DFT results

Formula	Space group	Case	Method	Remark	Result
FeRu₃Ga₄	P4/mmm	-	r2SCAN	doubtful	total magnetic moment per atom 0.32 μB/atom
Cs₂TcF₆(11-20)	P-3m1	film thickness 6.2 Å	r2SCAN	-	surface energy per unit area 0.31 J m⁻²
NaReF₆(110)	Fm-3m	film thickness 8.9 Å	SevenNet-0 (machine-learned potential)	-	surface energy per unit area 0.23 J m⁻²
K₂NaIrH₆	Fm-3m	point defect Cd_Ir, 1 of 4 replaced	r2SCAN	-	a-axis length 8.119 angstrom; ⟨d⟩ from the doped site to its 6 NNs 1.915 angstrom; relative change in mean atomic volume 3.743 %
Na₂Li₂ZrO₄	C2/m	neutral point defect V_Li, calculated in a cell of 27 atoms	SCAN+rVV10	-	net spin magnetic moment per cell 1 μ_B; maximum spin magnetic moment on a single atom 0.192 μ_B
Hf₅S₅Se₃Te₂	Cm	sheet, 1-layer	rVV10	-	valence band maximum below the vacuum level 5.12 eV
BeCu₂SnSe₄	I-4	point defect Ga_Sn, 1 of 4 replaced	PET-OMat-S (machine-learned potential)	-	ΔE_sub -0.64 eV
PuB₂C	R-3m	-	PBEsol	-	density of states N(E) averaged over approximately EF ± 0.4 eV 1.299 states/eV per atom; degree of spin polarisation around EF 80.47 %; maximum spin magnetic moment on a single atom 4.264 μ_B
HfNbNiSi₂(010)	C2/m	film thickness 7.6 Å	N12	-	density of states N(E) averaged over approximately EF ± 0.2 eV 0.694 states/eV per atom
KScSeTe(11-20)	R3m	film thickness 4.1 Å	AM05	doubtful: it includes the strain energy of another functional's geometry	surface energy per unit area 0.27 J m⁻²
BeZnGe₂As₄(100)	I-42m	film thickness 13.8 Å	r2SCAN	-	surface energy per unit area 1.05 J m⁻²
Ir₅In₂Sn₅	I4mm	point defect Zn_In, 1 of 6 replaced	HSE06	doubtful: the average over energy may be far from the value at the Fermi level itself, and can even change the other way	density of states N(E) averaged over approximately EF ± 0.4 eV 0.318 states/eV per atom
K₂PbSSe(010)	P2₁/m	film thickness 6.5 Å	PBEsol	-	surface energy per unit area 0.25 J m⁻²
CdZn₄Se₃Te₂	Imm2	-	PBEsol	-	direction-averaged hole mass mh (harmonic mean) 0.182 m₀; modulus of rigidity (Hill average) 22.92 GPa; Hill-averaged Young's modulus 60.49 GPa; polycrystalline Poisson's ratio ν (Hill average) 0.320; polycrystalline longitudinal sound velocity 3.929 km s⁻¹
TaW₃S₂Se₆	Pm	neutral point defect V_Se (site 3 of 6), supercell size: 24 atoms, reference: pure elements	r2SCAN	doubtful: it includes the strain energy of another functional's geometry	formation energy E_f 2.50 eV
Y₂CoAg(110)	P4/mmm	film thickness 4.7 Å	PBEsol	-	surface energy per unit area 1.02 J m⁻²
Nb₄GaC₃	P6₃/mmc	point defect Hf_Nb (3-fold site), with 4.17% hafnium	rev-vdW-DF2	-	density of states N(E) averaged over approximately EF ± 0.4 eV 0.282 states/eV per atom
Zr₇P₄	P-1	point defect S_P (site 4 of 4), 1 of 16 replaced	HSE06	-	ΔE_sub 0.12 eV
CuIrS₂(11-20)	R-3m	film thickness 3.6 Å	optB86b-vdW	doubtful: it includes the strain energy of another functional's geometry	surface energy per unit area 1.00 J m⁻²
CdZn₇O₈	P3m1	point defect La_Cd, 1 of 4 replaced	optB88-vdW	doubtful	calculated maximum gap around the Fermi energy 0.360 eV
Co₂RhNi₂Al₅	Amm2	-	PBEsol	-	formation energy per atom -0.72 eV/atom
TaCo4Al5	P4/mmm	(110) surface, 6.0 Å film	WC	doubtful: it includes the strain energy of another functional's geometry	surface energy per unit area 2.51 J m⁻²
Cr2Pd3Pt3	Fmmm	-	r2SCAN	-	formation energy per atom -0.25 eV/atom
Rb2MgZnAu2Te4	C222	-	HSE06	-	theoretical density 5.576 g cm⁻³; mean nearest-neighbor separation 2.890 angstrom; a-axis length 6.707 angstrom; b-axis lattice constant 14.94 angstrom; c-axis length 6.926 angstrom; mean nearest-neighbour (NN) distance of magnesium for a coordination number of 4 2.813 angstrom